{"compound": "In2TeSe", "space_group": "R3m", "method": "r2SCAN+rVV10", "atomic volume [A^3/atom]": 32.7}
{"compound": "Cd3Hg3S2Se4", "space_group": "P3m1", "method": "PET-OMat-S (machine-learned potential)", "atomic volume [A^3/atom]": 29.1}
{"compound": "Hg2BeSSe2", "space_group": "P3m1", "method": "PET-MAD-S 1.6 (machine-learned potential)", "atomic volume [A^3/atom]": 24.1}
{"compound": "CaN2Cl2", "space_group": "C2/m", "system": "+2.4% biaxial strain in the (001) plane", "method": "HSE06+D3", "atomic volume [A^3/atom]": 27.2}
{"compound": "LiAlI4", "space_group": "I-4", "system": "-1% biaxial strain in the (100) plane", "method": "Hartree-Fock+SOC", "atomic volume [A^3/atom]": 51.4}
{"compound": "Sr3CaRh4Sn4", "space_group": "I4mm", "method": "HSE06 hybrid DFT", "atomic volume [A^3/atom]": 25.2}
{"compound": "Sr2ZnO2Cl2", "space_group": "C2/m", "method": "AM05", "atomic volume [A^3/atom]": 19.9}
{"compound": "TaRhNi2", "space_group": "I-4m2", "method": "MACE-MPA-0 (machine-learned potential)", "atomic volume [A^3/atom]": 13.4}
{"compound": "Sn2CGe", "space_group": "P63mc", "method": "PET-OMat-S (machine-learned potential)", "atomic volume [A^3/atom]": 22.8}
{"compound": "BaIrTe", "space_group": "P-6m2", "method": "optB86b-vdW", "atomic volume [A^3/atom]": 28.3}
{"compound": "HfMoSe2Te2", "space_group": "P3m1", "method": "DFT-LDA", "atomic volume [A^3/atom]": 23.2}
{"compound": "BaMgTe2", "space_group": "R-3m", "method": "r2SCAN0", "atomic volume [A^3/atom]": 34.0}